## wurtzite AlN (P63mc), Ca on Al's site next to interstitial H, charge -1, spin 1/2, about Cs symmetry, nucleus: Al with 4 N at 1.88 to 1.90 Å, 4.02 Å from the atom with the most spin
HSE results
remark: this charge is never the stable one; the isotropic part lacks core polarization
smallest-magnitude principal value of the ²⁷Al hyperfine tensor: 21.6 MHz
principal ²⁷Al hyperfine coupling of second-largest magnitude: 21.6 MHz
largest-magnitude principal component of A(²⁷Al): 28.2 MHz

## ZrSi2 (Cmcm), Cu on Zr's site, rich limits set by the pure elements or spontaneous vacancies, ignoring other compounds
optB86b-vdW on r²SCAN geometries results
remark: not checked against measurements
solution energy of Cu under Zr-rich conditions, relative to bulk Cu: 3.61 eV
solution energy of Cu under Si-rich conditions, relative to bulk Cu: 1.60 eV

## diamond cubic elemental silicon, Au–Mn defect pair (Au_Si–Mn_i), lowest-energy configuration for each charge state
HSE results
minimum principal component of the elastic dipole tensor, charge state +1, Fermi level at the valence band maximum (positive for expansion): 4.3 eV
second-largest principal value of the elastic dipole tensor P_ij at q = +1 with the Fermi level at the valence band edge (positive sign for expansion): 4.3 eV
largest eigenvalue of the defect force-dipole tensor at charge +1, with the Fermi level at the valence band edge (positive when the defect expands the lattice): 13.9 eV

## Si-O bond breaking by H2F3⁻(aq) in SiO2 modeled as a Si(OSiH3)2(OH)-OH cluster, associative pathway, 3 additional explicit waters, etchant concentration 1 mol/L
ωB97M-V/C-PCM//B3LYP-D4 results
remark: this method missed its lab check; the change with temperature is unreliable
log10 of the Eyring rate constant per bond (s⁻¹) at 80 °C and 1 M etchant: 4.0

## Ir(100) with adsorbed cyclo-CCH2CH2CCHCH2CHCH
rev-vdW-DF2 results
adsorbate net charge from Bader charge analysis: -0.48 e
ΔΦ upon adsorption (1 adsorbate per 1.19 nm²): -1.21 eV
highest unscaled harmonic adsorbate frequency ω_max: 3020 cm^-1

## amorphous indium gallium zinc oxide with an atomic ratio of In:Ga:Zn = 1:3:6, O atom (neighbours Zn at 1.97 Å (which has 4 O), Zn at 1.98 Å (3 O), Zn at 2.03 Å (4 O), In at 2.14 Å (3 O); 3.14 Å from the defect) at an O vacancy holding one H (charge 0; as H on metal; the missing O was bonded to 4 Zn; nearest metals Zn at 1.8 Å, Zn at 2.2 Å, Zn at 2.8 Å, Zn at 2.9 Å and In at 3.4 Å)
LAK on r²SCAN geometries results
remark: a learned potential made the glass; it may ionize in a larger cell; this form is never the stable one in HSE06
l = 0 component of the spin population in the atom's PAW augmentation sphere: 0.013 electrons
p-electron spin moment of the atom within its PAW sphere: 0.084 electrons

## gas-phase dissociative ionization e⁻ + CoCp(CO)(NCMe) → Co(CO)(NCMe)⁺ + Cp + 2 e⁻, NCMe: acetonitrile
ωB97M-V//ωB97X-D3(BJ) results
remark: not checked against measurements; a ground state's spin is unsure
0 K thermochemical limit for the reaction: 8.18 eV

## bare monoclinic ZrO2(-111) substrate, ordered monolayer of the sulfonic acid C10H5F17O3S (R-SO3H → RSO3* + H*, R = 1H,1H,2H,2H-perfluorodecyl, H* on a surface anion), surface density 2.25 molecules per nm², 1 in each cell
rev-vdW-DF2 results
number of gauche defects in the chains: 0 per cell
⟨N_bonds⟩ (molecule–surface): 2 per molecule
mean molecule–substrate oxygen–zirconium bond distance: 2.25 Å

## wurtzite ZnO (P63mc), P on O's site, charge 0, Cs symmetry, local vibrational mode: the highest of 3, in a phonon gap
r²SCAN results
remark: may depend on the cell's size and k-points
fraction of the mode's kinetic energy localized on the defect's P atom: 0.66
maximum kinetic energy distribution (KED) fraction among the 3 zinc atoms 2.25 Å from the defect's phosphorus: 0.10
fraction of the mode's kinetic energy on a Zn atom 2.25 Å from the defect's P atom (2nd largest fraction among 3 such atoms): 0.07
kinetic energy fraction of the mode localised on the 3rd largest contributor of the 3 Zn neighbours at 2.25 Å from the defect P: 0.05
mode KE fraction on one Zn (2.26 Å from defect P): 0.02
polar angle θ of the displacement relative to c (defect P): 69 degrees

## breaking of the Si–H bond in SiH3-H by aqueous NH2O⁻, associative pathway, 3 additional explicit waters, etchant concentration 1 mol/L
PBE0-D3(BJ)/SMD//B3LYP-D4 results
remark: this method missed its lab check
Gibbs free energy of association of the separated reactants into the reactant complex at 25 °C: 25.8 kJ/mol
activation free energy ΔG‡ from the isolated reactants to TS1 at 25 °C (H transfer with formation of the Si-O bond): 39.7 kJ/mol
free energy ΔG of the reaction intermediate referenced to infinitely separated reactants (adduct, 25 °C): 8.9 kJ/mol
ΔG(separated reactants → TS2) for Si–H bond cleavage with transfer of H at 25 °C: 63.9 kJ/mol
Gibbs energy ΔG of the post-reactive complex relative to the reactants at infinite separation (25 °C): -53.3 kJ/mol

## restructured low-cristobalite SiO2(101) carrying NH2, after uptake of 2.5 HCl nm⁻², reaction HCl(g) → HCl(surface, split or whole), 1.63 nm² surface cell
RPBE//r²SCAN+rVV10 results
remark: not checked against measurements; the surface is metastable, as it has a lower form
cumulative average reaction energy up to this coverage, starting from zero: -0.64 eV
interval-averaged reaction energy (coverage from 1.2/nm² to the current coverage): -0.75 eV

## bare TiO2 anatase (101) surface, surface Ti atom (bonded to 5 O, and to Cl of the adsorbate; 0.8 Å below the adsorbate-free surface's top heavy atom; one of 2 alike) beside reacted SiHCl3 (split into Cl2HSi (on O and Ti) and Cl (on Ti)), at a coverage of 0.86/nm²
r²SCAN+rVV10 results
remark: other products may be lower
smallest bonded Ti–O distance: 1.80 Å
largest bond length d(Ti–O): 2.05 Å
bond length between surface Ti and adsorbate Cl: 2.89 Å

## BN (F-43m), Mg on B's site next to a vacancy of B, charge -1, spin 1/2, about C1 symmetry, nucleus: N with 4 B at 1.55 to 1.58 Å, 2.42 Å from the atom with the most spin
HSE results
remark: the ground state is unsure
isotropic hyperfine parameter A_iso of ¹⁴N: 6.83 MHz
axial part b of the ¹⁴N hyperfine interaction (A∥ = a_iso + 2b): 2.45 MHz
¹⁴N quadrupole coupling constant e²qQ/h: 0.18 MHz
EFG asymmetry parameter η: 0.20
atomic spin population (Voronoi partitioning): 0.038 electrons
local s-channel spin population (PAW-sphere projection): 0.003 electrons

## niobium subnitride (Nb2N) (P-31m, No. 162), bound C–vacancy pair, with the vacancy on the N site,, energetically preferred inequivalent N site, C surrounded by 6 Nb, with vacancy formation, relative to diamond and elemental N
r²SCAN+rVV10 on rescaled r²SCAN geometries results
remark: not checked against measurements
heat of solution without zero-point correction: 1.23 eV

## exchange reaction MoO2Br2(g) + GeH4(g) → MoH(O)2Br(g) + GeH3Br(g)
r²SCAN-D4//ωB97X-D3(BJ) results
remark: not checked against measurements
ΔH_rxn at 298 K: 72.0 kJ/mol

## β-Si3N4(0001) with 6.0 NH2 and 6.0 NH per nm², then modified (NH2 replaced by Br: 0.7 per nm²), recoil ejection of SiBr from the surface, single trajectory, recoil energy 64.16 eV, whole SiBr group kicked along the outward surface normal, 3 Si–N bonds to the surface, group's Si atom 2.30 Å below the topmost atom, 1.50 nm² cell, 0 K
r²SCAN molecular dynamics results
trajectory angle to the surface normal upon detachment of the silicon: 44 degrees
lateral kinetic energy of the Si atom as it clears the surface: 0.84 eV
kinetic energy E_k of the slab as the silicon atom comes free of the surface: 2.52 eV
displacement of the most displaced slab atom as the silicon atom clears the surface: 2.06 Å